DFT (LDA) gives monoclinic Ti<sub>2</sub>CaO<sub>5</sub> (space group C2) (remark: doubtful: it includes the strain energy of another functional's geometry) a formation energy of -3.49 eV per atom.
DFT-r2SCAN gives trigonal PdKRbC<sub>2</sub> (space group P3m1) a formation energy of -0.09 eV per atom.
MACE-MPA-0 (machine-learned potential) gives monoclinic Ta<sub>4</sub>GeP<sub>3</sub> (space group C2) a formation energy of -0.66 eV per atom.
DFT-PBEsol predicts that tetragonal ZnNi<sub>3</sub>Ag<sub>2</sub> (space group P4/mmm) has a formation energy of 0.09 eV per atom.
r2SCAN+rVV10 predicts that triclinic ordered Zn<sub>0.5</sub>Cd<sub>0.5</sub>Se<sub>0.25</sub>S<sub>0.75</sub> (space group P1) has a formation energy of -0.80 eV per atom.
RPA@r2SCAN gives ScNaSe2 (space group R3m) a formation energy of -1.73 eV per atom.
DFT-HSE06 gives orthorhombic AlRu<sub>3</sub>Nb<sub>2</sub> (space group Cmmm) a formation energy of -0.66 eV per atom.
DFT-PBEsol predicts that Ti4Mg3 (space group P6/mmm) has a formation energy of 0.33 eV per atom.
SevenNet-0 (machine-learned potential) predicts that orthorhombic RhIrRuW (space group Pmmm) has a formation energy of -0.27 eV per atom.
r2SCAN+rVV10 gives rhombohedral Pt<sub>3</sub>TeS<sub>4</sub>Se (space group R3) (remark: doubtful: it includes the strain energy of another functional's geometry) a formation energy of -0.46 eV per atom.
DFT-r2SCAN predicts that trigonal ordered TaTe<sub>0.25</sub>Se<sub>1.75</sub> (space group P3m1) (remark: doubtful: it includes the strain energy of another functional's geometry) has a formation energy of -0.83 eV per atom.
r2SCAN+D3(BJ) gives tetragonal CuAg<sub>2</sub>PSe<sub>4</sub> (space group I-4) a formation energy of -0.14 eV per atom.